a mean-field microkinetic model on r²SCAN+rVV10//rev-vdW-DF2 (worse than guessing on published processes) gives thermal ALD of Ru on Ru(0001) from Ru(Me-amd)2(CO)2, then NH3 (doses: 10 Pa for 2 s then 100 Pa for 10 s, with 5 s purges, Me-amd: N,N'-dimethylacetamidinate) (remark: this model missed its lab check; the model has no sink for the precursor's carbon, so any that stays limits growth; self-limited growth, with solid C favoured) a net Ru growth per cycle (300 °C) of 3.1 atoms/nm².